Computed values

When the gas-phase dissociation NMe3⁺ → NMe2⁺ (rearranged) + CH3 (parent molecule: trimethylamine) is calculated with ωB97M-V//ωB97X-D3(BJ) (remark: not checked against measurements), the dissociation energy D_0 is 1.32 eV. When the gas-phase dissociation Cu(NMe2)⁺ → Cu + NMe2⁺ (rearranged) is calculated with ωB97M-V//ωB97X-D3(BJ) (remark: not checked against measurements; a structure keeps a stray imaginary mode), the dissociation energy D_0 is 0.94 eV. We ran ωB97M-V//ωB97X-D3(BJ) on the gas-phase dissociation AsMe2(OtBu)⁺ → AsMe2⁺ + OtBu (remark: not checked against measurements) and found that its dissociation energy D_0 is 2.93 eV. When the gas-phase dissociation MoCl2(NCMe)2⁺ → MoCl(NCMe)2⁺ (rearranged) + Cl (NCMe: acetonitrile) is calculated with ωB97M-V//ωB97X-D3(BJ) (remark: not checked against measurements), the dissociation energy D_0 is 3.45 eV. We ran ωB97M-V//ωB97X-D3(BJ) on the gas-phase dissociation ZrCl3(hmds)⁻ → ZrCl2(hmds) + Cl⁻ (hmds: bis(trimethylsilyl)amido) (remark: not checked against measurements) and found that its dissociation energy D_0 is 2.75 eV. We ran ωB97M-V//ωB97X-D3(BJ) on the gas-phase dissociation V(tBu)Cl3⁻ (rearranged) → V(tBu)Cl2 + Cl⁻ (remark: not checked against measurements) and found that its dissociation energy D_0 is 3.08 eV. When the gas-phase dissociation ZnMe(SMe)⁺ → ZnMe + SMe⁺ (rearranged) is calculated with ωB97M-V//ωB97X-D3(BJ) (remark: not checked against measurements), the dissociation energy D_0 is 2.71 eV. We ran ωB97M-V//ωB97X-D3(BJ) on the gas-phase dissociation Ag(MeCp)⁺ → Ag + MeCp⁺ (remark: not checked against measurements; a ground state's spin is unsure) and found that its dissociation energy D_0 is 2.64 eV.